Crystal	Space group	System	Method	Remark	Energy of formation [eV]
MgZnO$_{2}$	R-3m	neutral magnesium on the zinc site, 52-atom cell, chemical potentials of the pure elements	r2SCAN	-	-2.90
SnGeO$_{4}$	Cmmm	neutral oxygen vacancy (next to 2 Ge and 1 Sn), 24-atom cell, chemical potentials of the pure elements	SevenNet-l3i5 (machine-learned potential)	-	3.44
GeSi$_{2}$O$_{6}$	C2	neutral interstitial silicon, 36-atom cell, chemical potentials of the pure elements	PBEsol	-	1.90
Ga$_{3}$AlN$_{4}$	P-43m	neutral aluminum on the gallium site, 32-atom cell, chemical potentials of the pure elements	PET-OMat-S (machine-learned potential)	-	-1.85
Ge$_{3}$Si	P6$_{3}$mc	neutral silicon vacancy, supercell of 32 atoms, under germanium-rich conditions	PBE	doubtful	2.15
AlGaF6	P4/mmm	neutral Al-on-Ga antisite, 32-atom cell, from the pure elements	MACE-MPA-0 (machine-learned potential)	-	-3.79
Pd2Ni2GeSi3	Pm	neutral Ge interstitial, 32-atom cell, from the pure elements	PET-OMAD-S (machine-learned potential)	-	2.39
YHg	Pm-3m	neutral mercury vacancy, supercell of 32 atoms, under yttrium-rich conditions	PBEsol	-	0.63
wurtzite AlN	P63mc	neutral N vacancy, 36-atom cell, N-rich	r2SCAN	-	6.79
Al5P3Sb2	R3m	neutral Al-on-Sb antisite (site 2 of 2), 40-atom cell, from the pure elements	WC	doubtful: it includes the strain energy of another functional's geometry	1.65
Ge3Si3N8	R3	neutral N vacancy (next to 2 Ge and 1 Si), 28-atom cell, from the pure elements	PBE	doubtful: it includes the strain energy of another functional's geometry	2.79
Hf$_{2}$TiN$_{3}$	P-3m1	neutral hafnium on the titanium site, 24-atom cell, chemical potentials of the pure elements	PET-MAD-S 1.6 (machine-learned potential)	-	0.23
TiS2	P-3m1	neutral S vacancy, 27-atom cell, S-rich	LDA	doubtful: it includes the strain energy of another functional's geometry	2.35
Zr$_{2}$GeSiS$_{2}$	P-4m2	neutral zirconium vacancy, 24-atom cell, chemical potentials of the pure elements	PBEsol	-	4.48
W$_{3}$GeSi$_{5}$	Fmm2	neutral silicon vacancy (next to 1 Ge, 4 Si and 5 W), 27-atom cell, chemical potentials of the pure elements	PBE	doubtful: it includes the strain energy of another functional's geometry	2.36
ZrO2	Pca21	neutral O vacancy (4-fold site), 24-atom cell, O-rich	MACE-MPA-0 (machine-learned potential)	-	6.04
Ca2AuAs	Immm	neutral Au-on-Ca antisite, under -3% of biaxial strain in the (110) plane (on the ordered crystal's own axes), 32-atom cell, from the pure elements	MACE-MPA-0 (machine-learned potential)	-	1.72
La$_{4}$Mg$_{3}$Zn	Im-3m	neutral magnesium vacancy, 32-atom cell, chemical potentials of the pure elements	PBEsol	doubtful: it includes the strain energy of another functional's geometry	1.26
SnGe$_{9}$	Cm	neutral germanium vacancy (site 8 of 9), supercell of 30 atoms, under tin-rich conditions	LDA	-	2.56
MgZn$_{3}$O$_{4}$	I-42m	neutral magnesium on the zinc site (site 1 of 2), 32-atom cell, chemical potentials of the pure elements	LAK	doubtful: it includes the strain energy of another functional's geometry	-2.25
InAl5Sb6	C222	neutral Al interstitial, 24-atom cell, from the pure elements	MACE-MPA-0+D3(BJ) (machine-learned potential)	-	1.48
Ga$_{3}$AlAsSb$_{3}$	R3m	neutral arsenic vacancy, 32-atom cell, chemical potentials of the pure elements	SevenNet-l3i5 (machine-learned potential)	-	2.48
Ga$_{3}$AlAs$_{2}$Sb$_{2}$	P3m1	neutral antimony vacancy (site 2 of 2), 32-atom cell, chemical potentials of the pure elements	LDA	-	2.29
CaGa$_{2}$GeTe	P6$_{3}$mc	neutral germanium on the gallium site (next to 1 Ga and 3 Te), 30-atom cell, chemical potentials of the pure elements	MACE-MPA-0 (machine-learned potential)	-	0.79